Computed values

Formula & Case & Functional & Remark & Electric quadrupole interaction constant C_Q(⁶⁷Zn) [MHz] & EFG asymmetry parameter η \\
\hline
InGaZnO₄ in the amorphous phase & Zn atom (bonded to 4 O; 3.22 Å from the defect) at interstitial H (charge -1; as H on metal; nearest metals Zn at 1.6 Å, Zn at 1.8 Å, In at 2.7 Å, In at 2.7 Å and Zn at 3.2 Å) & DFT (r2SCAN) & such values missed their lab check; a learned potential made the glass; usually not the lowest form at this charge; includes a lasting rearrangement of the glass & -14.6 & 0.36 \\